Simulation summary

r2SCAN+SOC predicts that the (100) surface of HfAsP in P4/nmm (7.2 Å film) (remark: doubtful: it includes the strain energy of another functional's geometry) has a surface energy of 1.5 J/m².
PBEsol+DMFT gives $\mathrm{Zn_{Ni}}$ in NiCuSrP$_2$ in I$\bar{4}$m2 (substituted fraction x = 1/5) a largest lasting moment of a d shell in the paramagnet of 0.057 μB and a largest instantaneous moment of a d shell of 0.941 μB.
GGA-PBEsol predicts that Pd$_3$Pt in I4/mmm has a volume of 15 Å³ per atom.
PBEsol+DMFT predicts that $\mathrm{Fe_{Nb}}$ in NbS in P$\bar{6}$m2 (doped with 25% iron) has a largest lasting moment of a d shell in the paramagnet of 0.907 μB and a largest instantaneous moment of a d shell of 1.977 μB.
HSE predicts that Y5Ni2Te in Fmmm has a density of states within about 0.4 eV of the Fermi level of 0.693 states/eV per atom.
GAM gives a (0001) slab of Al$_2$Nb$_2$Ti$_3$ in R$\bar{3}$m (film 6.7 angstroms in thickness) a surface energy of 2.9 J/m².
HISS predicts that Cd substituting for In (6-fold site) in In3S4 in I41/amd (1 in 12) has a density of states within about 0.4 eV of the Fermi level of 0.245 states/eV per atom.
GGA-PBEsol gives a (100) slab of ZrNi$_2$Ge$_2$ in I4/mmm (film 5.7 angstroms in thickness) a surface energy of 2.1 J/m².
HSE predicts that a (100) slab of Cu$_9$ScCa$_2$ in C2/m (film 4.1 angstroms in thickness) has a work function of 3.2 eV.
HSE gives a (100) slab of Mg$_2$BaO$_3$ in Immm (film 8.9 angstroms in thickness) a computed band gap of 3.6 eV.
GGA-PBEsol predicts that Hf3NbCN2 in I4mm (remark: without LO-TO splitting) has a top optical phonon of 669 cm⁻¹.
rVV10 gives neutral $\mathrm{Te_{Pt}}$ in PtTaTe$_5$ in Cmcm (supercell size: 42 atoms) (remark: doubtful) a density of states within about 0.4 eV of the Fermi level of 0.373 states/eV per atom.
HISS+SOC predicts that a (100) slab of Ga$_2$InP$_3$ in C2 (film 17.7 angstroms in thickness) has an electron affinity of 3.8 eV.
HISS+SOC gives a (001) surface slab of Cu$_2$Au$_3$ (approximately 13 Å in thickness, {111}-oriented in the parent tetragonal frame, zinc in place of the outermost gold) a density of states within about 0.2 eV of the Fermi level of 0.214 states/eV per atom.
SCAN+rVV10 predicts that $\mathrm{S_{Se}}$ in a sheet of MgPSe$_3$ (substituted fraction x = 1/24) has an electron affinity of 3.7 eV.
r²SCAN gives a (10$\bar{1}$0) slab of CuHf$_6$As$_2$ in P$\bar{6}$2m (film 6.3 angstroms in thickness) a computed band gap of 0.0 eV.